Computed values

At the HSE06 level, interstitial O near the interface of amorphous Al2O3 on amorphous InGaZn4O7 (0.1 Å into the amorphous Al2O3 from interface 1, bonded to 2 O at charge +2, bonded to 2 Al + 3 Zn at charge -2) (remark: one site in one model; not converged with the cell's size; its depth differs with its charge; this method missed its lab check; includes rebonding) shows a mass-weighted displacement ΔQ between charge states +2 and 0 of 25.0 amu^½ Å.